Computed values

* pristine (-111) facet of m-HfO2, surface O atom (bonded to 3 Hf, and to Sn of the adsorbate; 0.5 Å below the adsorbate-free surface's top heavy atom) beside the adsorbed product of the step Sn(NMe2)4 → Sn(NMe2)3* + NMe2*, surface coverage 0.76 nm⁻²: HSE06 ΔSCF on r2SCAN+rVV10 geometries (remark: its lab check passed, but had no case like this; the product may have lower forms) core-level O 1s binding energy (from the vacuum level of the adsorbate-free surface, calibrated to one measured line) 535.39 eV, core-level O 1s binding-energy shift (relative to the substrate's own line) -0.10 eV
* N dangling bond with two Si neighbours close to the nitrided-SiO2/Si0.75Ge0.25(110) interface, Si0.75Ge0.25 being strained to Si, 0.3 Å into the amorphous SiO2 from interface 2, total charge -1, reaction: N-H + H in a bond of the channel → bare N + H2: HISS (remark: one path at one site in one model; the bonds that change differ from those named; not checked against measurements) forward barrier 1.38 eV, reverse barrier 0.74 eV, reaction energy (final less initial state) 0.63 eV
* amorphous InGaO_x (In/Ga = 1/5), In atom (bonded to 5 O; 3.15 Å from the defect) at interstitial H (charge -1; as a hydroxyl; nearest metals Ga at 2.4 Å, In at 2.6 Å, Ga at 2.6 Å, Ga at 2.9 Å and In at 3.2 Å): LAK on r2SCAN geometries (remark: such values missed their lab check, which had only other elements; a learned potential made the glass; metals trap two of the electrons, and in HSE06 such forms are almost never as stable as charge +1; includes a lasting rearrangement of the glass) quadrupole coupling C_Q of ¹¹⁵In 312 MHz
* adsorbed Hf(CH3O) on Hf/N-terminated HfN(100): r2SCAN+rVV10//rev-vdW-DF2 (remark: the same calculation in rev-vdW-DF2 missed its lab check) formation energy (against Hf(s), CH4(g), H2O(g) and H2(g)) 0.61 eV
* the reaction Ti(CH2)Cl3* → TiCl3* + CH2* on Si/Ti-terminated Ti5Si3(0001): r2SCAN+rVV10//rev-vdW-DF2 (remark: this method puts whole depositions too far uphill; run without spin, with rev-vdW-DF2's change with spin added; the program warned about an electronic state) reaction energy (each species adsorbed separately) -1.39 eV
* amorphous 2:1:3 indium-gallium-zinc oxide, O atom (bonded to 2 In and 2 Zn; 3.35 Å from the defect) at an O vacancy holding one H (charge -1; as H on metal; the missing O was bonded to 2 In and 1 Ga; nearest metals Ga at 2.0 Å, In at 2.4 Å, In at 2.4 Å, Zn at 3.1 Å and Ga at 3.1 Å): DFT (r2SCAN) (remark: not checked against measurements; a learned potential made the glass; it may ionize in a larger cell; metals trap two of the electrons, and in HSE06 such forms are almost never as stable as charge +1; includes a lasting rearrangement of the glass; without the cell's charged background, about 0.2 eV higher per unit of positive charge; with the core hole its sign may differ) initial-state O 1s binding-energy shift (relative to its element's mean in the defect-free film) -0.37 eV, initial-state O 1s binding-energy shift (relative to the same atom without the defect) -0.22 eV
* As• site back-bonded to two Ga and one As, near the interface of Al2O3 grown on As-terminated GaAs(001), 1.2 Å into the GaAs from interface 1, the upper As-terminated (001) face of GaAs against Al2O3, total charge 0, reaction: As-H → bare As + H on a nearby anion: DFT (r2SCAN) (remark: one path at one site in one model; only H's modes are counted; not checked against measurements) zero-point correction to the forward barrier (with hydrogen) -0.071 eV, zero-point correction to the forward barrier (with deuterium) -0.050 eV, zero-point correction to the reverse barrier (with hydrogen) -0.189 eV, zero-point correction to the reverse barrier (with deuterium) -0.134 eV, zero-point correction to the reaction energy (with hydrogen) 0.118 eV, zero-point correction to the reaction energy (with deuterium) 0.083 eV
* oxidation of the Si-H bond of SiH2(SiH3)-H by H2O2 in F⁻-containing aqueous solution, SiH2(SiH3)-H modelling Si, 3 additional explicit water molecules, 1 M preassociated etchant, stepwise oxidation: PBE0-D3(BJ)/SMD//B3LYP-D4 (remark: this method missed its lab check; the change with temperature is unreliable) log10 of the Eyring rate per bond in s⁻¹ (80 °C, 1 mol/L of preassociated etchant) -4.5
* Ta(110) (clean surface), C atom (bonded to 3 H and C) of intact adsorbed EtOH, surface coverage 0.81 nm⁻²: r2SCAN on r2SCAN+rVV10 geometries (remark: at best metastable, as a reacted form is lower) Bader charge of C (ground state) 0.02 e, Bader charge of C (with the core hole, counting its charge) -1.14 e, adsorbate's gain of Bader electrons with the core hole (which overstates the charge transfer) 0.39
* amorphous 3:1:2 indium-gallium-zinc oxide, Zn atom (neighbours O at 1.90, 1.90 and 1.94 Å; H at 1.84 Å; nearest metal Ga at 2.92 Å; 1.84 Å from the defect) at an O vacancy holding two H (charge +2; as one H on metal and a hydroxyl; the missing O was bonded to 1 In and 2 Zn; nearest metals Zn at 1.9 Å, Zn at 2.0 Å, In at 2.1 Å, In at 3.3 Å and Ga at 3.4 Å): HSE06 on r2SCAN geometries (remark: such values missed their lab check; a learned potential made the glass; the sign means little, as η is near 1) quadrupole coupling C_Q of ⁶⁷Zn 23.3 MHz, field-gradient asymmetry η 0.98
* alpha-aluminium oxide, substitutional niobium on the aluminum site (Nb_Al), overall spin moment 0 μB when the defect charge is +2, 1 μB when it is +1: HISS (remark: such values missed their lab check) relaxation energy (charge +2, from the geometry of charge +1) 1.29 eV, Huang Rhys factor (charge +2, from the geometry of charge +1) 15, effective phonon energy (charge +2, along the +2/+1 configuration coordinate) 77 meV, relaxation energy (charge +1, from the geometry of charge +2) 1.33 eV, Huang Rhys factor (charge +1, from the geometry of charge +2) 16, effective phonon energy (charge +1, along the +2/+1 configuration coordinate) 76 meV
* cubic Ru-Ti compound RuTi (Pm-3m), substitutional yttrium on the ruthenium site (Y_Ru): DFT (r2SCAN) (remark: not checked against measurements; may not be converged with the cell's size) solution energy (against bulk Y and bulk Ru) 4.77 eV